{"compound": "ScNb2O6", "space_group": "P21/c, #14", "system": "(010) slab, film thickness 9.5 Å", "method": "r2SCAN meta-GGA", "mean distance to the nearest neighbour [Å]": 1.920, "distance between the film's outermost nuclei [Å]": 9.309, "shortest distance between two atoms [Å]": 1.815}